Computed values

rhombohedral Ca2Mg3Au (No. 166)
functional: DFT-PBEsol
c44: 23.01 GPa
directionally averaged bare plasma frequency: 5.146 eV
in-plane Drude plasma frequency: 5.122 eV
ħω_p,c: 5.194 eV
ρ_0λ averaged over transport directions: 12.96 10⁻¹⁶ Ω m²
(ρλ)_ab: 12.81 10⁻¹⁶ Ω m²

Cs2K2ZnSb2 (R-3m)
functional: SevenNet-0 (machine-learned potential)
c44: 4.60 GPa
VRH Poisson's ratio: 0.228
longitudinal sound speed in the polycrystalline material: 2.053 km/s
polycrystalline shear wave velocity: 1.218 km/s
θ_D from elastic constants: 108.8 K